First-principles data

HISS predicts that N-on-O substitution close to the Al₂O₃/Al₀.₂₅Ga₀.₇₅N(0001) heterointerface (1.0 Å into the amorphous Al2O3 from interface 1, the Ga face, (0001), of Al0.25Ga0.75N against Al2O3, at a site bonded to 2 Al + 1 Ga, Fermi level at the VBM of Al0.25Ga0.75N, against N2 molecules and O2 molecules) (remark: one site in one model; not converged with the cell's size; not checked against measurements) has a formation energy of the +1 charge state of 3.60 eV.

RPBE//rev-vdW-DF2 predicts that COOH adsorbed on the Ir(111) surface with 1.9 preadsorbed EtCp ligands per nm² (A = 1.61 nm²) (remark: the same calculation in rev-vdW-DF2 missed its lab check on clean surfaces) has an energy of formation from H₂O(g), CH₄(g) and H₂(g) of 1.93 eV.